First-principles data

MgGeBi₂ in P4/mmm, #123 was studied in PET-OMat-S (machine-learned potential), where its lowest optical phonon frequency at Γ (imaginary shown as negative) equals -30.67 cm-1.

Within r²SCAN, Hg4ZnSe4Te in Imm2 (+1% biaxial strain in the (001) plane) is found to have an E_strain of 0.757 meV atom⁻¹ and a mean in-plane stress (negative in compression) of 0.420 GPa.

Within HSE06, PbIn₂SnO₆ in R3̄, #148 (P = 6 GPa) is found to have an effective mass of electrons of 0.30 m_e.

Si₃H₁₀Cl₂N₂O₄ in P1̄, #2 was studied in rVV10, where its lowest optical phonon frequency at Γ (imaginary shown as negative) equals 17.22 cm-1.

LaFeC₂ in Cc, #9 was studied in HISS, where its largest local magnetic moment (spin contribution) equals 1.988 μB.

W₃Ag₂Ni in P4/mmm, #123 was studied in HSE06, where its mean density of states in a window of roughly ±0.2 eV centred on EF equals 0.595 states/eV per atom, its shear modulus (VRH average) equals 69.06 GPa, its isotropic Young's modulus in the Voigt–Reuss–Hill (VRH) scheme equals 187.8 GPa, its elastic tensor component C11 equals 439.9 GPa, its elastic tensor component C12 equals 126.1 GPa and its elastic tensor component C13 equals 151.0 GPa.

Within HSE06, Cs₂Ba₂PAs in P4mm, #99 is found to have a calculated density of 4.013 g/cm^3, a mean NN distance of 3.324 Å, a unit-cell edge length a of 5.688 Å, a cell parameter along the c axis of 8.266 Å and a mean bond length between the Ba site and its 4 nearest neighbours of 3.248 Å.

CsMg₄SbBi₂ in P4/mmm, #123 was studied in LDA, where its effective mass of electrons equals 0.24 m_e.